First-principles data

With DFT-r2SCAN, we obtain for the (305)[010] STGB in C11b MoSi₂ (remark: not checked against measurements; a lower structure may exist) a W_sep of 3.29 J m⁻². With r2SCAN on PBEsol geometries, we obtain for In substituting for Ru at an ⟨a⟩-type edge dislocation on the prismatic plane in ruthenium metal (Ru) (P6₃/mmc) (dislocation with 1/3⟨11-20⟩ Burgers vector on the (11̄00) slip plane, line sense along [0001], supercell length 8.5 Å per defect along the line) (remark: this method missed its lab check in other metals) an E_b to the dislocation, positive if attractive of 2.09 eV. With rev-vdW-DF2//r2SCAN+rVV10, we obtain for the reaction O-H* + Hf(NEtMe)4 → O-Hf(NEtMe)3* + HNEtMe (Hf(NEtMe)4 = tetrakis(ethylmethylamido)hafnium) at a full inhibitor layer of trimethoxy(propyl)silane (bound by Si(nPr)(OMe)3 + H* → SiC5H13O2* + CH4O; 2.5 per nm²), less one molecule per cell, on OH-terminated amorphous HfO₂ (6.7 OH nm⁻²) (1.19 nm² surface unit cell) (remark: not checked against measurements; one patch of a glass that a learned potential made) an E_TS − E(separated reactants) of 0.59 eV, a transition-state energy difference between the inhibited and uninhibited surfaces (inhibited − uninhibited, each at its best site) of 2.35 eV, a reaction energy with the products still adsorbed, referenced to the separated reactants of -0.44 eV and an energy of the separated products relative to the separated reactants of -0.40 eV. Calculations on the gas-phase dissociative ionization e⁻ + phenol → OPh⁺ + H + 2 e⁻ with r2SCAN-D4//ωB97X-D3(BJ) yield a thermochemical onset at 0 K of 12.26 eV.